Crystal  Space group  Theory  Result  observed
La2SiP  Cmcm  DFT (LDA)  density ρ 5.43 g/cm^3; ΔE vs. competing phases 15 meV per atom; N(E_F) 0.45 per eV per atom  -
BaPdAs  P-6m2  DFT (r2SCAN)  density ρ 6.73 g/cm^3; ΔE vs. competing phases -43 meV per atom; atomisation energy per atom 4.07 eV atom⁻¹; N(E_F) 0.48 per eV per atom  -
Ba2YCu4O8  Cmmm  DFT (r2SCAN)  density ρ 6.15 g/cm^3; ΔE vs. competing phases -9 meV per atom; atomisation energy per atom 5.00 eV atom⁻¹; N(E_F) 0.15 per eV per atom  density = 6.1 g/cm³
LiBa3Zr5Ta3O21  Cmc21  DFT (r2SCAN)  density ρ 6.25 g/cm^3; ΔE vs. competing phases 42 meV per atom; atomisation energy per atom 7.05 eV atom⁻¹  -
Ni3Cu5  Cmmm  DFT (r2SCAN)  density ρ 9.32 g/cm^3; ΔE vs. competing phases 53 meV per atom; atomisation energy per atom 4.13 eV atom⁻¹; N(E_F) 0.62 per eV per atom  -
Zr3HgO  Pm-3m  DFT (PBEsol)  density ρ 9.39 g/cm^3; ΔE vs. competing phases 41 meV per atom; N(E_F) 1.14 per eV per atom  -
InAl2P3  Imm2  DFT (r2SCAN)  density ρ 3.28 g/cm^3; ΔE vs. competing phases 5 meV per atom; atomisation energy per atom 3.91 eV atom⁻¹  -
hexagonal Nb5Ge3  -  r2SCAN+rVV10  density ρ 8.44 g/cm^3; ΔE vs. competing phases 79 meV per atom; atomisation energy per atom 6.26 eV atom⁻¹; N(E_F) 0.54 per eV per atom  Nb5Ge3 (W5Si3 type, I4/mcm): density = 8.55 g/cm³ (X-ray density)